DFT-LDA run on In2SeS (R3m), 2D sheet, 2 layers (remark: doubtful) finished: E_vac − E_VBM = 5.90 eV
PBE+D3 run on (110) zinc-blende aluminum monophosphide surface, 9.7 Å film (remark: doubtful: it includes the strain energy of another functional's geometry) finished: surface energy γ = 1.11 J m⁻²